Computed values

crystal; symmetry; system; measured; method; remark; result
anti-Ruddlesden-Popper Ca₄OSb₂; -; -; -; r²SCAN+rVV10; -; formation energy from the elements -1.9 eV per atom
Fe₈O₁₅Sb₂; R32; -; -; r²SCAN+U; -; average volume per atom 12 A^3/atom
NbO₆Re; P-1; (001) surface; -; HSE06, as a correction to r²SCAN+rVV10; -; "IP (HSE06) 9.64 eV; electron affinity χ of the lowest-energy surface calculated with HSE06 7.70 eV"
Ca₃Lu₄O₉; C2/m; -; -; HSE06; -; calculated Eg^dir 5.06 eV
H₇P₂Si₂; P-1; -; -; r2SCAN; -; clamped-ion permittivity ε∞ computed with the r2SCAN functional 3.24
kesterite Cu₂S₄SiZn; I-4; -; Cu2S4SiZn (β): optical gap 3.2 eV (powder, approximate, absorption edge of α/β mixture, diffuse reflectance); DD-RSH-CAM with spin-orbit coupling; -; calculated electronic band gap 3.7 eV
C₄Hf₃W; Cmmm; -; -; r2SCAN; -; "volumetric mass density 13.49 g/cm^3; formation energy with respect to competing phases 63 meV per atom; atomization energy per atom 7.98 eV per atom; DOS at the Fermi level 0.30 per eV per atom"
Ca₁₀H₄O₂₆Ti₉; Pm; -; -; r2SCAN; -; "volumetric mass density 3.69 g/cm^3; formation energy with respect to competing phases 40 meV per atom; atomization energy per atom 6.06 eV per atom"
Ba₇Nb₄O₂₄RbSc₄; P-43m; -; -; r2SCAN; -; "volumetric mass density 5.88 g/cm^3; formation energy with respect to competing phases 23 meV per atom; atomization energy per atom 6.42 eV per atom"
Er₂RhSi₃; Fddd; -; -; r²SCAN+rVV10; 4f moments left out; total magnetic moment per atom 0.0 Bohr magnetons per atom
Li₂₃N₂₃Zr₁₂; R3; -; -; r2SCAN; -; formation energy from the elements -1.3 eV per atom
LaO₉V₃; C222₁; (010) surface; -; r2SCAN; -; IP 8.5 eV